tetragonal MnFeGa2 in P4/mmm / Meep, on r2SCAN / wire-grid extinction ratio at 365 nm: 41.2 dB / wire-grid transmittance at 365 nm: 63 %
La2Mn2Co15 in R-3m / Meep, on r2SCAN / wire-grid extinction ratio at 365 nm: 30.0 dB / wire-grid transmittance at 365 nm: 69 %
rhombohedral MnCo2Al4 in R-3m / Meep, on r2SCAN / wire-grid extinction ratio at 365 nm: 28.3 dB / wire-grid transmittance at 365 nm: 65 %
cubic FeIr7 in Fm-3m / Meep, on r2SCAN / wire-grid extinction ratio at 365 nm: 32.0 dB / wire-grid transmittance at 365 nm: 74 %
tetragonal ordered ScMg0.75Zn0.25 in P4/mmm / Meep, on r2SCAN / wire-grid extinction ratio at 365 nm: 15.6 dB / wire-grid transmittance at 365 nm: 60 %
Ti4AlC3 in P63/mmc / Meep, on r2SCAN / wire-grid extinction ratio at 365 nm: 31.2 dB / wire-grid transmittance at 365 nm: 65 %
pyrophanite (manganese metatitanate) / Meep, on r2SCAN+U with the gap of HSE06 / wire-grid extinction ratio at 365 nm: 1.1 dB / wire-grid transmittance at 365 nm: 95 %
LuHgIn in P63mc, gap: HSE06, wavelength: 365, period: 100, width: 30, height: 150 / Meep, on PBEsol / wire-grid extinction ratio at 365 nm: 34.4 dB / wire-grid transmittance at 365 nm: 69 %
FeVMoO7 in P-1, gap: own, wavelength: 365, period: 100, width: 30, height: 150 / Meep, on r2SCAN+U / wire-grid extinction ratio at 365 nm: 7.2 dB / wire-grid transmittance at 365 nm: 83 %
Cu2CdGeTe4 in I-42m, gap: G0W0, wavelength: 365, period: 100, width: 30, height: 150 / Meep, on r2SCAN+rVV10 with the gap of G₀W₀@r2SCAN / wire-grid extinction ratio at 365 nm: 24.4 dB / wire-grid transmittance at 365 nm: 67 %
monoclinic Sm2MnTiO6 in P21/c / Meep, on r2SCAN+U with the gap of HSE06 / wire-grid extinction ratio at 365 nm: 2.7 dB / wire-grid transmittance at 365 nm: 91 %
hexagonal ZrFe6Ge6 in P6/mmm, gap: HSE06, wavelength: 365, period: 100, width: 30, height: 150 / an index that was given by hand (remark: with an index that was given by hand) / wire-grid extinction ratio at 365 nm: 34.6 dB / wire-grid transmittance at 365 nm: 67 % / film's refractive index n at 365 nm: 2.65 / film's extinction coefficient k at 365 nm: 3.28
cubic Ti3Mn in Fm-3m, gap: HSE06, wavelength: 365, period: 100, width: 30, height: 200 / Meep, on r2SCAN / wire-grid extinction ratio at 365 nm: 57.4 dB / wire-grid transmittance at 365 nm: 55 %
tetragonal HfAu in P4/mmm / Meep, on r2SCAN / wire-grid extinction ratio at 365 nm: 17.1 dB / wire-grid transmittance at 365 nm: 68 %
orthorhombic SrOsO3 in Pnma / Meep, on r2SCAN / wire-grid extinction ratio at 365 nm: 5.5 dB / wire-grid transmittance at 365 nm: 82 %
hexagonal Ca3In in P63/m / Meep, on r2SCAN / wire-grid extinction ratio at 365 nm: 12.7 dB / wire-grid transmittance at 365 nm: 56 %
hexagonal HoFe2Al in P63/mmc / Meep, on r2SCAN / wire-grid extinction ratio at 365 nm: 23.2 dB / wire-grid transmittance at 365 nm: 65 %
monoclinic Sc3TaN4 in P2/c / Meep, on r2SCAN / wire-grid extinction ratio at 365 nm: 6.7 dB / wire-grid transmittance at 365 nm: 77 %
SmPd2Pt3 in P6/mmm / Meep, on r2SCAN / wire-grid extinction ratio at 365 nm: 25.2 dB / wire-grid transmittance at 365 nm: 67 %
orthorhombic TmSc2Bi in Cmcm / Meep, on r2SCAN / wire-grid extinction ratio at 365 nm: 28.6 dB / wire-grid transmittance at 365 nm: 65 %
orthorhombic Sc2Cu5Al5 in Pmmm, gap: HSE06, wavelength: 365, period: 100, width: 30, height: 150 / an index that was given by hand (remark: with an index that was given by hand) / wire-grid extinction ratio at 365 nm: 23.4 dB / wire-grid transmittance at 365 nm: 69 % / film's refractive index n at 365 nm: 1.35 / film's extinction coefficient k at 365 nm: 2.97
Hf6RuBi2 in P-62m / Meep, on r2SCAN / wire-grid extinction ratio at 365 nm: 31.4 dB / wire-grid transmittance at 365 nm: 65 %
monoclinic Ni5O6 in C2/m / Meep, on r2SCAN+U with the gap of HSE06 / wire-grid extinction ratio at 365 nm: 15.7 dB / wire-grid transmittance at 365 nm: 68 %
Cr2VO6 in P42/mnm / Meep, on r2SCAN / wire-grid extinction ratio at 365 nm: 19.7 dB / wire-grid transmittance at 365 nm: 70 %